Simulation summary

monoclinic ordered In0.5Ga1.5O3 (Cm) (+1.5% biaxial strain in the (001) plane) was studied in PBE, where its electron band mass equals 0.20 mₑ. tetragonal ordered Cs0.5Rb0.5Br (P4/mmm) (on the lattice of CsRbCl2) was studied in PBEsol, where its calculated E_gap equals 4.46 eV. Within LDA, monoclinic ordered Sn0.125Si0.875C (Cm) (-3% uniaxial strain along [001]) is found to have an electron band mass of 0.35 mₑ. cubic MnAl (Pm-3m) was studied in MS2, where its net spin moment equals 0.96 μB/atom. Within PBE, a freestanding sheet of NbW3S8 (+2.4% uniaxial strain along a shortest lattice vector, other dimensions held) is found to have a calculated E_gap of 0.00 eV. Within PBE+D3(BJ), SnPt2S6 (P-3m1) is found to have an enthalpy of formation of -0.48 eV per atom. trigonal PtPb2 (P31m) was studied in r2SCAN (remark: doubtful), where its calculated density equals 12.92 g/cm³. Within PBEsol, Au4BN2Cl (P4/mmm) is found to have a mean atomic volume of 15.4 Å^3/atom. ScInN2 (Cm) (-0.75% uniaxial strain along [010]) was studied in PET-MAD-S 1.6+D3(BJ) (machine-learned potential), where its elastic strain energy equals 0.760 meV atom⁻¹ and its uniaxial stress (tension positive) equals -2.696 GPa. rock-salt AgF (Fm-3m) was studied in r2SCAN (remark: doubtful: it includes the strain energy of another functional's geometry), where its enthalpy of formation equals -1.11 eV per atom. As measured, AgF (Fm-3m) has a formation enthalpy of -204.6 kJ/mol (rock salt (B1), 298.15 K). Within PET-OMat-S (machine-learned potential), tetragonal Co4Fe2AlGe (P4/nmm) (remark: without LO-TO splitting) is found to have a highest-frequency Γ mode without LO–TO splitting of 352 cm^-1. rock-salt ScN (+2% biaxial strain in the (001) plane) was studied in HSE06, where its calculated lowest direct band-gap energy E_dir equals 2.020 eV. Experimentally, unstrained ScN (rock-salt, Fm-3m) has a smallest direct gap of 2.1 eV. trigonal TiSi2C2Sn (P3m1) was studied in vdW-DF (remark: doubtful), where its electron spin polarization in an energy window around EF equals 30.23 %. Within rVV10, AuCu2In (F-43m) (on the lattice of AuCu2Ti) is found to have an average DOS within approximately ±0.2 eV of the Fermi level of 0.258 states/eV per atom and an average vF of 13.06 10⁵ m/s. orthorhombic GeSnO3 (Amm2) was studied in MACE-MPA-0 (machine-learned potential) (remark: without LO-TO splitting), where its highest-frequency Γ mode without LO–TO splitting equals 671 cm^-1. Within HSE06, cubic Cu2S (Pn-3m) is found to have a calculated E_gap of 2.60 eV. Measurements on Cu2S (phase not stated) find a band gap of 1.2 eV (0 K).